Calculated properties

Compound, Symmetry, Theory, Result
tetragonal BiGdY, I4/mmm, HSE06, density of electronic states g(E) within roughly 0.4 eV on either side of the Fermi level 0.565 states/eV per atom; spin polarisation of the electronic states near the Fermi level 4.45 %; maximum spin magnetic moment on a single atom 7.747 Bohr magnetons
famatinite-type AsCu3Se4, -, rev-vdW-DF2, density of electronic states g(E) within roughly 0.4 eV on either side of the Fermi level 0.384 states/eV per atom